Simulation summary

## Eu3CdO (space group Pm-3m)
r2SCAN+rVV10 results
mean Bader basin volume V<sub>Bader</sub> of Eu: 23.0 Å3
mean Bader basin volume V<sub>Bader</sub> of Cd: 42.6 Å3
mean Bader basin volume V<sub>Bader</sub> of O: 13.7 Å3

## Hf<sub>8</sub>C<sub>2</sub>N<sub>3</sub> (space group C2/m)
DFT-r2SCAN results
absorptive part ε<sub>2</sub> of the interband dielectric function averaged from 800 to 2500 nm: 28

## Pa<sub>2</sub>OBr<sub>8</sub> (space group Immm)
r2SCAN+rVV10 shifted to the HSE06 gap results
refractive index n<sub>a</sub> at 589 nm: 1.94
refractive index n along [010] at λ = 589 nm: 2.11
index of refraction for c-polarized light (589 nm): 1.97

## Nb<sub>3</sub>SnC<sub>2</sub> (space group P6<sub>3</sub>/mmc)
DFT-r2SCAN results
modulus of rigidity: 99.6 GPa
E: 256 GPa
Poisson's coefficient ν: 0.29
crystal density: 8.19 g/cm^3
hydrostatic bulk modulus: 198 GPa
A^U: 0.06

## CaS (space group P6<sub>3</sub>/mmc)
DFT-r2SCAN results
NN Ca–S separation: 2.86 Å

## Ba<sub>4</sub>Pd<sub>3</sub> (space group I-43d)
DFT-r2SCAN results
Ba 5p orbital occupancy per atom: 6.0
centroid of the occupied Ba 5p PDOS (E<sub>F</sub> = 0): -14.09 eV
Pd 4d orbital occupancy per atom: 9.7
centroid of the occupied Pd 4d PDOS (E<sub>F</sub> = 0): -2.66 eV

## Pd<sub>6</sub>Ga<sub>2</sub>As (space group P-62m)
DFT-r2SCAN results
lightness in the CIE L*a*b* color space: 81
CIE a*: -4
yellowness (b*): 6
CIE 1976 a,b chroma: 7

## ZrPd<sub>4</sub>Zn<sub>2</sub>Ga (space group P4/mmm)
DFT-r2SCAN results
bulk resistivity times mean free path along the axis where the product is largest: 16.8 ×10⁻¹⁶ Ω m²

## CaZr<sub>2</sub>S<sub>4</sub> (space group Cmcm)
DFT-r2SCAN results
Zr quadrupolar coupling constant C<sub>Q</sub> (absolute value): 10.8 MHz
highest ν<sub>NQR</sub>(Zr): 3.20 MHz

## Sc<sub>2</sub>Cu<sub>2</sub>Zn (space group Immm)
DFT-r2SCAN results
real permittivity ε′ at 633 nm: -9.7
ε″(633 nm): 12

## Al<sub>2</sub>HfO<sub>5</sub> (space group Cmcm)
DFT-r2SCAN results
average electron effective mass: 1.00 m₀

## YRh2Ga2 (space group P4/nmm)
DFT-r2SCAN results
density of electronic states at ε<sub>F</sub>: 0.46 per eV per atom

## BaAs (space group Immm)
r2SCAN+rVV10 results
first-neighbor distance r(As–As): 2.47 Å
NN Ba–As separation: 3.32 Å

## C9H6BrNO2 (space group P21/c)
r2SCAN+rVV10 shifted to the HSE06 gap results
static refractive index n(0): 1.84
electronic contribution to the dielectric constant: 3.39
n at 589 nm: 1.91
optical anisotropy Δn in the long-wavelength limit: 0.520
birefringence at a wavelength of 589 nm: 0.601
Abbe no.: 16

## Ba3Sn4Bi4 (space group Immm)
r2SCAN+rVV10 results
reflectivity at 450 nm: 53 %
reflectivity at 550 nm: 54 %
reflectivity at 633 nm: 53 %
reflectivity at 650 nm: 52 %

## BiMgNi<sub>2</sub>O<sub>6</sub> (space group R3)
r2SCAN+U results
principal EFG component V<sub>zz</sub> at the Bi site: 10.3 ×10²¹ V/m²
asymmetry parameter η of the Bi EFG tensor: 0.00
Bi quadrupolar coupling constant C<sub>Q</sub> (absolute value): 105 MHz
highest ν<sub>NQR</sub>(Bi): 17.5 MHz
principal EFG component V<sub>zz</sub> at the Mg site: 0.76 ×10²¹ V/m²
asymmetry parameter η of the Mg EFG tensor: 0.00

## CoTe (space group P4/nmm)
r2SCAN+rVV10 results
C<sub>11</sub>: 81.6 GPa
C<sub>12</sub>: 9.1 GPa
C<sub>13</sub>: 14.9 GPa
C<sub>33</sub>: 45.5 GPa
C<sub>44</sub>: 18.2 GPa
C<sub>66</sub>: 30.7 GPa

## Ni<sub>3</sub>Pt (space group Pmmm)
DFT-r2SCAN results
imaginary part of the dielectric constant due to interband transitions at 3 eV: 11
imaginary part of the dielectric constant due to interband transitions at 5 eV: 4.9

## TlRuO<sub>4</sub>Cl (space group C2/m)
DFT-HSE06 results
calculated E<sub>g</sub>: 1.42 eV

## orthorhombic perovskite TbFeO<sub>3</sub>
r2SCAN+U results
mean Bader basin volume V<sub>Bader</sub> of Tb: 13.3 Å3
mean Bader basin volume V<sub>Bader</sub> of Fe: 7.3 Å3
mean Bader basin volume V<sub>Bader</sub> of O: 12.0 Å3

## Na2GeAs2 (space group Ibam)
DFT-HSE06 results
calculated E<sub>g</sub>: 1.03 eV

## SrEuCu<sub>2</sub>Se<sub>2</sub>F<sub>2</sub> (space group P4mm)
DFT-r2SCAN results
DOS effective mass m<sub>d</sub>* of the conduction band: 0.18 m₀
conduction band effective density of states N<sub>c</sub> at room temperature: 1.9e+18 cm⁻³
energy of the next same-spin conduction band above the lowest conduction band: 0.60 eV
energy offset to the CBM of the other spin channel: 0.18 eV
m*<sub>DOS</sub>,h: 29 m₀
hole effective density of states (Nv) at room temperature: 3.9e+21 cm⁻³

## K<sub>3</sub>SeF (space group Pm-3m)
r2SCAN+rVV10 results
K 3p orbital occupancy per atom: 6.0
band center ε_3p − E<sub>VBM</sub> of occupied K states: -13.53 eV
Se 4p orbital occupancy per atom: 5.3
band center ε_4p − E<sub>VBM</sub> of occupied Se states: -0.45 eV
F 2p orbital occupancy per atom: 5.8
band center ε_2p − E<sub>VBM</sub> of occupied F states: -4.43 eV

## Sc2Co12P7 (space group P-6)
DFT-r2SCAN results
fractional change in magnetic moment per fractional change in volume: 1.90
hydrostatic bulk modulus: 216 GPa